Cs4OF2 in Pbam, no. 55
functional: r2SCAN+rVV10 shifted to the HSE06 gap
refractive index extrapolated to infinite wavelength: 1.73
high-frequency dielectric constant ε∞: 2.99
refractive index at 589 nm: 1.77
Δn (long-wavelength limit): 0.015
birefringence at 589 nm: 0.016
Abbe value: 20